Computed values

Crystal, Case, Method, Remark, Ge–O separation at the saddle point for the bond that forms [Å], Ge–Si separation at the saddle point for the bond that forms [Å], Transition-state distance of the cleaved Ge-Ge bond [Å], dTS(O–Si) of the bond cleaved in the reaction [Å], Lower bound on the magnitude of the imaginary vibrational frequency at the transition state [cm-1]
"dried non-crystalline SiO₂ featuring exposed, strained Si sites and free OH groups at an areal density of 1.4 nm⁻²", "reaction Ge2H6 → GeH3* + GeH3* (opening one of the surface's Si-O bonds), 1.45 nm² cell", r2SCAN+rVV10, one patch of a glass that a learned potential made; the slab has a lower form, 2.49, 2.55, 2.81, 1.77, 146